First-principles data

We ran PET-OMAD-S (machine-learned potential) on half-Heusler ScPdBi in F-43m and found that its Hill-averaged shear modulus GH is 40.89 GPa, its E_Hill is 106.8 GPa, its C11 is 136.0 GPa, its C12 is 69.68 GPa, its C44 is 47.04 GPa and its Poisson's ratio (Voigt–Reuss–Hill average) is 0.306.
We ran PET-OMat-S (machine-learned potential) on Rb2SnMg2Te4 in C2/m and found that its Hill-averaged shear modulus GH is 10.03 GPa, its E_Hill is 25.42 GPa, its Poisson's ratio (Voigt–Reuss–Hill average) is 0.267, its longitudinal sound velocity vl (polycrystalline) is 2.745 km/s, its vt (polycrystal) is 1.548 km/s and its θD^el is 153.3 K.